Simulation summary

[r²SCAN] Sc₃W₃Bi₂ in Amm2, at 2 GPa: density of electronic states g(E) within roughly 0.2 eV on either side of the Fermi level = 0.858 states/eV per atom
[revPBE] VNb₂WC₄ in Pmm2: density of electronic states g(E) within roughly 0.2 eV on either side of the Fermi level = 0.668 states/eV per atom
[revTPSS] InBP2 in R3m (remark: doubtful): density of electronic states g(E) within roughly 0.2 eV on either side of the Fermi level = 0.056 states/eV per atom
[r²SCAN] Fe₃Pt₅ in Pm: density of electronic states g(E) within roughly 0.2 eV on either side of the Fermi level = 0.687 states/eV per atom, spin polarisation of the electronic states near the Fermi level = -44.79 %, largest single-site spin moment (m_max) = 3.239 μ_B
[PBEsol] Fe5Pt2Ni3 in P2/m: density of electronic states g(E) within roughly 0.2 eV on either side of the Fermi level = 0.657 states/eV per atom, spin polarisation of the electronic states near the Fermi level = -38.02 %, largest single-site spin moment (m_max) = 2.669 μ_B
[LDA] Ag₂BiPO₆ in R3, -2.4% uniaxial strain along [0001] (remark: doubtful): density of electronic states g(E) within roughly 0.2 eV on either side of the Fermi level = 0.234 states/eV per atom
[PBE] MoNbN₂ in P-6m2, +1.6% uniaxial strain along [0001]: density of electronic states g(E) within roughly 0.2 eV on either side of the Fermi level = 0.505 states/eV per atom, mean Fermi speed = 3.600 10⁵ m/s, elastic strain energy = 4.217 meV per atom, longitudinal stress in uniaxial tension (+) or compression (−) = 7.993 GPa
[PBE] rhombohedral Sb in R-3m, -1.5% biaxial strain in the (0001) plane, other dimensions held (remark: doubtful): density of electronic states g(E) within roughly 0.2 eV on either side of the Fermi level = 0.093 states/eV per atom
[PBE] cubic Laves phase ZrW₂: density of electronic states g(E) within roughly 0.2 eV on either side of the Fermi level = 0.467 states/eV per atom
[PBE] CdHgO2 in P4/mmm, +0.8% biaxial strain in the (001) plane: density of electronic states g(E) within roughly 0.2 eV on either side of the Fermi level = 0.154 states/eV per atom, mean Fermi speed = 3.598 10⁵ m/s, elastic strain energy = 0.386 meV per atom, mean biaxial stress (tension positive) = 0.750 GPa
[LAK] MnFePd₃Ni₃ in Pmm2: density of electronic states g(E) within roughly 0.2 eV on either side of the Fermi level = 0.436 states/eV per atom, spin polarisation of the electronic states near the Fermi level = -45.12 %, largest single-site spin moment (m_max) = 3.897 μ_B
[PBEsol] Si₄GeSn₃ in R3m, -0.8% biaxial strain in the (0001) plane: density of electronic states g(E) within roughly 0.2 eV on either side of the Fermi level = 0.191 states/eV per atom, elastic strain energy = 1.495 meV per atom, mean biaxial stress (tension positive) = -1.058 GPa
[LDA] Fe4CoPt5 in P4/mmm: density of electronic states g(E) within roughly 0.2 eV on either side of the Fermi level = 0.870 states/eV per atom, spin polarisation of the electronic states near the Fermi level = -37.65 %, largest single-site spin moment (m_max) = 2.764 μ_B
[r²SCAN] Hf₂Ti₂N₃ in R3m: density of electronic states g(E) within roughly 0.2 eV on either side of the Fermi level = 0.335 states/eV per atom, spin polarisation of the electronic states near the Fermi level = -26.51 %, largest single-site spin moment (m_max) = 0.266 μ_B
[PBE] Cu₃Sn in P6₃/mmc, at 3 GPa (remark: doubtful: the k-mesh, or the interpolation on it, may be too coarse): density of electronic states g(E) within roughly 0.2 eV on either side of the Fermi level = 0.293 states/eV per atom
[PBEsol] NiV₂S₄ in C2/m: density of electronic states g(E) within roughly 0.2 eV on either side of the Fermi level = 0.784 states/eV per atom
[PBEsol+D3(BJ)] GeSiCSn in Pmm2, at 20 GPa: density of electronic states g(E) within roughly 0.2 eV on either side of the Fermi level = 0.217 states/eV per atom, mean Fermi speed = 9.233 10⁵ m/s
[revPBE+D3(BJ)] GeInSbSe₄ in R3m: density of electronic states g(E) within roughly 0.2 eV on either side of the Fermi level = 0.356 states/eV per atom
[LDA] Co₃Pt in Pm-3m, at 20 GPa: density of electronic states g(E) within roughly 0.2 eV on either side of the Fermi level = 1.311 states/eV per atom, mean Fermi speed = 3.256 10⁵ m/s, spin polarisation of the electronic states near the Fermi level = -34.77 %, largest single-site spin moment (m_max) = 1.502 μ_B
[PBEsol] B₄N₃P in Pmm2, +3.6% uniaxial strain along [010]: density of electronic states g(E) within roughly 0.2 eV on either side of the Fermi level = 0.022 states/eV per atom, elastic strain energy = 16.74 meV per atom, longitudinal stress in uniaxial tension (+) or compression (−) = 20.11 GPa
[PBE] MoIrSe₂Te₂ in P2/m: density of electronic states g(E) within roughly 0.2 eV on either side of the Fermi level = 0.356 states/eV per atom, spin polarisation of the electronic states near the Fermi level = 11.19 %, largest single-site spin moment (m_max) = 0.893 μ_B
[WC] Ru₇Cu in P4/mmm: density of electronic states g(E) within roughly 0.2 eV on either side of the Fermi level = 1.723 states/eV per atom
[r2SCAN+rVV10] VTiSi₂ in Cmmm: density of electronic states g(E) within roughly 0.2 eV on either side of the Fermi level = 0.590 states/eV per atom
[PBE] TaNbMo₂ in P2/m: density of electronic states g(E) within roughly 0.2 eV on either side of the Fermi level = 0.686 states/eV per atom, mean Fermi speed = 5.874 10⁵ m/s, direction-averaged ωp = 7.513 eV, ⟨ρλ⟩ (orientational average) = 7.057 10⁻¹⁶ Ω m²